{"compound": "monoclinic HfO2", "system": "C incorporated on the O sublattice neighboring Mg incorporated on the Hf sublattice (C_{O}–Mg_{Hf}), charge -1, spin 1/2, on the O site with 3 Hf at a mean 2.08 Å, about C1 symmetry, nucleus: O with 4 Hf at 2.15 to 2.22 Å, 2.65 Å from the atom with the most spin", "method": "DD-PBE0 on HSE06 geometries", "remark": "this charge is never the stable one; the sign means little, as η is near 1", "CQ(¹⁷O) [MHz]": 0.94}
{"compound": "monoclinic O2Zr", "system": "C incorporated on the O sublattice neighboring Mg incorporated on the Zr sublattice (C_{O}–Mg_{Zr}), charge -1, spin 1/2, on the O site with 3 Zr at a mean 2.09 Å, about C1 symmetry, nucleus: O with 4 Zr at 2.15 to 2.29 Å, 4.77 Å from the atom with the most spin", "method": "r²SCAN on HSE06 geometries", "remark": "this charge is never the stable one", "CQ(¹⁷O) [MHz]": -0.54, "∫(ρ↑ − ρ↓) dV over the atom's Voronoi cell [electrons]": 0.007}
{"compound": "corundum (Al2O3)", "system": "Pd incorporated on the Al sublattice (Pd_{Al}), charge -2, spin 1/2, about C1 symmetry, nucleus: O with 3 Al at 1.77 to 1.86 Å and 1 Pd at 2.10 Å, 2.1 Å from the atom with the most spin", "method": "DD-PBE0 on HSE06 geometries", "remark": "the sign means little, as η is near 1", "CQ(¹⁷O) [MHz]": 1.96}